formula	space group	theory	remark	enthalpy of mixing ΔH_mix from the I-42m end members Zr3GeO8 and Sn3GeO8 [meV/atom]
Sn2ZrGeO8	I-4, tetragonal	DFT-r2SCAN	doubtful: it includes the strain energy of another functional's geometry	6.853